First-principles data

| Formula | System | Functional | Remark | Mean phonon-defect scattering rate from the mass change alone (2 THz) [ns⁻¹] | Mean phonon-defect scattering rate from the mass change alone (3 THz) [ns⁻¹] | Mean phonon-defect scattering rate from the mass change alone (4 THz) [ns⁻¹] | Mean phonon-defect scattering rate from the mass change alone (6 THz) [ns⁻¹] | Mean phonon-defect scattering rate from the mass change alone (8 THz) [ns⁻¹] | Mean phonon-defect scattering rate from the mass change alone (12 THz) [ns⁻¹] |
|---|---|---|---|---|---|---|---|---|---|
| 3C-silicon carbide | Cu at the C position (Cu_{C}), neutral, 3 unpaired electrons, 1e20 defects/cm³ | HSE06 (partly with r2SCAN force constants) + T-matrix and Boltzmann transport | the same calculation in r2SCAN missed its lab check; leaves out scattering by the defect's spin or reorientation; from a small supercell, whose images affect the defect strongly | 0.25 | 1.6 | 7.1 | 110 | 120 | 51 |